DFT results

Calculations on a full inhibitor layer of hexanethiol (bound by HexSH → C6H13S* + ½ H2) on clean (110) surface of molybdenum (1.54 nm² supercell, coverage of 5.9 molecules/nm²) with r²SCAN+rVV10 yield a largest gap diameter with the least tightly bound molecule missing of 0.0 Å, a fraction of surface area covered by the molecules' vdW spheres of 1, a D_max of the openings in the layer of 0.0 Å and a mean height of the topmost atoms of the molecules above the surface of 10.2 Å.
Calculations on a full inhibitor layer of (dimethylamino)trimethylsilane (bound by SiMe3(NMe2) → SiC5H14N* + ½ H2) on clean (111) surface of rhodium (0.99 nm² supercell, coverage of 2.0 molecules/nm²) with r²SCAN+rVV10 yield a largest gap diameter with the least tightly bound molecule missing of 4.9 Å, a fraction of surface area covered by the molecules' vdW spheres of 0.81, a D_max of the openings in the layer of 3.1 Å and a mean height of the topmost atoms of the molecules above the surface of 5.4 Å.
With r²SCAN+rVV10, we obtain for a full inhibitor layer of ethanol (bound by EtOH → C2H5O* + ½ H2) on bare cubic TaN(100), distorted (1.54 nm² cell, 7.8 molecules per nm²) (remark: its electronic state is in doubt) a largest gap diameter with the least tightly bound molecule missing of 0.8 Å, a fraction of surface area covered by the molecules' vdW spheres of 1, a D_max of the openings in the layer of 0.0 Å and a mean height of the topmost atoms of the molecules above the surface of 4.4 Å.
With r²SCAN+rVV10, we obtain for a full inhibitor layer of 3-hexyne (bound by hexyne + H* → C6H11*) on H/O/TiN(111) with a full O layer on the next-layer N sites and an H:O ratio of 1:3, H sitting on O (1.62 nm² supercell, coverage of 3.1 molecules/nm²) a largest gap diameter with the least tightly bound molecule missing of 2.4 Å, a fraction of surface area covered by the molecules' vdW spheres of 0.93, a D_max of the openings in the layer of 1.5 Å and a mean height of the topmost atoms of the molecules above the surface of 5.3 Å.
With r²SCAN+rVV10, we obtain for a full inhibitor layer of aniline (bound by aniline → C6H6N* + ½ H2) on bare W(110) (1.48 nm² cell, 2.7 molecules per nm²) a largest gap diameter with the least tightly bound molecule missing of 4.2 Å, a fraction of surface area covered by the molecules' vdW spheres of 0.90, a D_max of the openings in the layer of 1.9 Å and a mean height of the topmost atoms of the molecules above the surface of 3.5 Å.
With r²SCAN+rVV10, we obtain for a full inhibitor layer of butylphosphonic acid (bound by BuPO3H2 + OH* → PC4H10O3* + H2O) on disordered RuO2 layer on Ru(0001), with 3.8 OH per nm² (a model of ruthenium's native oxide) (1.57 nm² cell, 3.8 molecules per nm²) (remark: one patch of a glass that a learned potential made; sensitive to the site; the layer with a gap isn't in its best packing) a largest gap diameter with the least tightly bound molecule missing of 2.9 Å.